Simulation summary

crystal; symmetry; system; theory; remark; result
Ni2In-type SrF2; P63/mmc; holes; r2SCAN + spin-orbit coupling; -; "S (900 K, doping 1e+18 cm⁻³) 845 uV/K; S (900 K, doping 1e+19 cm⁻³) 647 uV/K; S (900 K, doping 1e+20 cm⁻³) 449 uV/K; S (900 K, doping 1e+21 cm⁻³) 253 uV/K"
Tb3WB7; Cmcm, #63; p-type carriers; r2SCAN + spin-orbit coupling; The undoped crystal's own electrons and holes change the coefficient by 10 μV/K or more up to 10²¹ per cm³ at 300 K, up to 10²¹ at 600 K and up to 10²¹ at 900 K, and the second set's often at heavier doping and lower temperature too. Those values, of which some even have their sign reversed, hang on the overlap, and on giving electrons and holes the same relaxation time. r2SCAN can close a real gap. In the DFT code and without spin-orbit coupling, HSE06 gives these bands no gap; "S (900 K, doping 1e+18 cm⁻³) 0 uV/K; S (900 K, doping 1e+19 cm⁻³) 0 uV/K; S (900 K, doping 1e+20 cm⁻³) 3 uV/K; S (900 K, doping 1e+21 cm⁻³) 28 uV/K"
δ-Mg(BH4)2; -; n-type conduction; HSE06 + spin-orbit coupling; -; "S (900 K, doping 1e+18 cm⁻³) -576 uV/K; S (900 K, doping 1e+19 cm⁻³) -378 uV/K; S (900 K, doping 1e+20 cm⁻³) -191 uV/K"
LiBaAlF6; P21/c; electrons; r2SCAN + spin-orbit coupling; -; "S (900 K, doping 1e+18 cm⁻³) -566 uV/K; S (900 K, doping 1e+19 cm⁻³) -369 uV/K; S (900 K, doping 1e+20 cm⁻³) -183 uV/K"
MgAl2Si6O16; P1, #1; n-type conduction; r2SCAN + spin-orbit coupling; -; "S (900 K, doping 1e+18 cm⁻³) -556 uV/K; S (900 K, doping 1e+19 cm⁻³) -359 uV/K; S (900 K, doping 1e+20 cm⁻³) -173 uV/K"
Ba5B4O10F2; C2/c, #15; p-type carriers; HSE06 + spin-orbit coupling; The holes are so heavy that they may hop rather than move in bands, which the calculation assumes; "S (900 K, doping 1e+18 cm⁻³) 773 uV/K; S (900 K, doping 1e+19 cm⁻³) 575 uV/K; S (900 K, doping 1e+20 cm⁻³) 376 uV/K; S (900 K, doping 1e+21 cm⁻³) 179 uV/K"
SnSiP3; Pnma, #62; n-type conduction; HSE06 + spin-orbit coupling; -; "S (900 K, doping 1e+18 cm⁻³) -2 uV/K; S (900 K, doping 1e+19 cm⁻³) -2 uV/K; S (900 K, doping 1e+20 cm⁻³) -1 uV/K; S (900 K, doping 1e+21 cm⁻³) 2 uV/K"
Sr3SeO6; P2_1/c, #14; p-type carriers; HSE06 + spin-orbit coupling; The holes are so heavy that they may hop rather than move in bands, which the calculation assumes; "S (900 K, doping 1e+18 cm⁻³) 909 uV/K; S (900 K, doping 1e+19 cm⁻³) 710 uV/K; S (900 K, doping 1e+20 cm⁻³) 512 uV/K; S (900 K, doping 1e+21 cm⁻³) 316 uV/K"